{"compound": "monoclinic HfO2", "space_group": "P21/c", "system": "Ni on Hf's site, charge +2, spin 1, about C1 symmetry, nucleus: Ni with 6 O at 1.84 to 2.01 Å, part of the defect, 1.94 Å from the atom with the most spin", "method": "HSE", "remark": "transition-metal guests' couplings missed their lab check; a lower, rearranged state exists; much of the isotropic part may be the PAW potential's error; the orbital term is left out, and may be large", "isotropic component of the nickel-61 hyperfine tensor [MHz]": 8.84}